Calculated properties

At the r²SCAN level, half-Heusler lithium magnesium nitride shows a density of 2.46 g/cm³, an energy above competing phases of -66 meV/atom and a cohesive energy of 3.47 eV/atom. Experiment gives LiMgN (antifluorite type) a density of 2.41 g/cm³. According to r²SCAN, the vanadium ruthenium silicide V₃Ru₄Si [#166] has a density of 9.29 g/cm³, an energy above competing phases of -4 meV/atom, a cohesive energy of 5.96 eV/atom and a states at Fermi level of 0.67 per eV per atom.